First-principles data

1. Ag6GeSO8 [I41/amd]: N12 (remark: doubtful: it includes the strain energy of another functional's geometry) enthalpy of formation -0.8 eV/atom
2. BiTeSe4 [P2/m], nanosheet, 1 monolayer: r2SCAN+D3(BJ) enthalpy of formation 0.0 eV/atom
3. BaSr2Cu [R-3m]: DFT (LDA) (remark: doubtful: it includes the strain energy of another functional's geometry) enthalpy of formation 0.1 eV/atom
4. V5Re6Si [Cmmm]: DFT-PBEsol enthalpy of formation -0.4 eV/atom
5. SnSi2Se6 [C2/c]: DFT-PBEsol enthalpy of formation -0.3 eV/atom
6. Mn4CoAl5 [P4/mmm]: r2SCAN+rVV10 (remark: doubtful: it includes the strain energy of another functional's geometry) enthalpy of formation -0.4 eV/atom
7. Pd6NiSn [P4/mmm]: DFT-r2SCAN enthalpy of formation -0.2 eV/atom
8. ordered AlAs0.6Sb0.4 [Imm2]: DFT-HSE06 enthalpy of formation -0.5 eV/atom
9. Ti2TaVO8 [Imm2]: DFT-PBEsol enthalpy of formation -2.9 eV/atom
10. Au3Ag2In2 [C2/m]: DFT (LDA) (remark: doubtful: it includes the strain energy of another functional's geometry) enthalpy of formation -0.1 eV/atom
11. Sc4InBiN2 [P-6m2]: DFT (LDA) (remark: doubtful: it includes the strain energy of another functional's geometry) enthalpy of formation -1.5 eV/atom
12. Sr2HfPbO6 [P2_1/c]: SevenNet-0+D3(BJ) (machine-learned potential) enthalpy of formation -2.7 eV/atom